Computed values

WIrO4 (space group P21/c), (001) surface, 10.4 Å film; r2SCAN; E_vac − EF: 5.30 eV
ordered Al0.5In0.5Sb (space group P-4m2); LDA; cell volume per atom: 30.6 A^3/atom
SrCaTiMnO6 (space group Pmmm); LDA+U; largest local spin magnetic moment μ_spin: 2.771 μB
MgZnSSe (space group P3m1), (11-20) surface, 12.1 Å film; PBE0@PBE; VBM depth below vacuum: 7.12 eV
2H-MoSSe, Br_{S}, 1 in 8; r2SCAN+D3(BJ); lattice parameter a: 3.245 Å; unit-cell parameter c: 12.73 Å; average bond length at the dopant site (3 nearest neighbors): 2.632 Å; change in average atomic volume: 1.312 %
SnSi2Ge3 (space group Imm2), (010) facet, 18.2 Å film, hydrogen-capped; HSEsol; calculated energy band gap: 1.02 eV
Na3BiO4 (sodium bismuth oxide) (space group I-42m), (100) facet, 13.1 Å film; r2SCAN; electron affinity χ: 4.92 eV
GeBi2Te4 (space group R3m), 2D sheet, 2 layers; LDA (remark: doubtful); E_vac − EF: 5.43 eV
CsTlSnCl6 (space group F-43m); GW (G0W0 from PBE); calculated energy band gap: 4.69 eV
cuprite (Cu2O), (111) facet, 7.5 Å film; HSE03; calculated energy band gap: 1.62 eV; vs measured: bulk Cu2O (Pn-3m): band gap 2.2 eV (direct)
Ba2F2BrI (space group P4mm); PW91; calculated energy band gap: 4.32 eV
intermetallic NiCuAl2 (space group P4/mmm); PBE; density of states within about 0.2 eV of the Fermi energy: 0.226 states/eV per atom; mean magnitude of the group velocity on the Fermi surface: 8.772 10⁵ m/s
Sr2NiWO6 (strontium nickel tungsten oxide) (space group I4/m), Mo_{W}, 1 in 4; PBE; net spin magnetic moment per cell: 8 μB; largest local spin magnetic moment μ_spin: 1.627 μB
ordered HfGe0.5Si0.5Te (space group P-4m2), neutral O_{i}, 24-atom cell; PBE; density of states within about 0.4 eV of the Fermi energy: 0.195 states/eV per atom
TeSe (space group P4/mmm); PBE; calculated energy band gap: 0.00 eV; vs measured: Se0.5Te0.5 (alloy, P3121): optical gap 0.75 eV (approximate, nominal composition, optical absorption)
ordered InP0.5Sb0.5 (space group R3m), neutral Sb_{P}, 28-atom cell; PBEsol; density of states within about 0.4 eV of the Fermi energy: 0.052 states/eV per atom
In2GaAl2P5 (space group R3m); PBE; electron effective mass: 0.12 m0
NaCl-type SnAs, Sb_{As}, 3.7% Sb; PBEsol (remark: doubtful); density of states within about 0.4 eV of the Fermi energy: 0.436 states/eV per atom
PbTiCl6 (lead titanium chloride) (space group R3); rev-vdW-DF2 (remark: doubtful); unit-cell parameter c: 16.49 Å
intermetallic LaMg2Al3 (space group P6/mmm); r2SCAN; density of states within about 0.4 eV of the Fermi energy: 0.447 states/eV per atom
NdMn6Ge6 (neodymium manganese germanide) (space group P6/mmm); PBE; lattice parameter a: 5.194 Å; unit-cell parameter c: 8.192 Å; density: 7.893 g/cm^3; average nearest-neighbor distance: 2.552 Å; mean separation ⟨d⟩ between germanium and its 6 closest neighbors: 2.585 Å
intermetallic Sr2HgBi2 (space group Ibam); MACE-MPA-0 (machine-learned potential); Debye temperature from elastic constants: 112.4 K
NbW3Ti2C6 (niobium tungsten titanium carbide) (space group C2/m); PBEsol; min. optical phonon freq. at Γ (imag. as negative): 101.9 cm⁻¹
MnBi2Se4 (space group P-1), neutral Se vacancy (site 3 of 4), 28-atom cell; PBE (remark: not the ground state); net spin magnetic moment per cell: 20 μB; largest local spin magnetic moment μ_spin: 4.623 μB